Simulation summary

monoclinic Pt3S2Se4 in Cm, #8
functional: DFT (LDA)
density of states N(E) averaged over approximately EF ± 0.2 eV: 0.199 states/eV per atom

Nb3Mo4 in C2/m, (110) surface, 4.4 Å film
functional: DFT-PBEsol
density of states N(E) averaged over approximately EF ± 0.2 eV: 1.253 states/eV per atom

LaOs2Si2 in I4/mmm, (100) surface, 4.2 Å film
functional: DFT-PBEsol
density of states N(E) averaged over approximately EF ± 0.2 eV: 1.065 states/eV per atom

orthorhombic CuCoSi2 (010) in Pmn21, #31, d_slab = 10.4 Å
functional: DFT-PBE
density of states N(E) averaged over approximately EF ± 0.2 eV: 0.428 states/eV per atom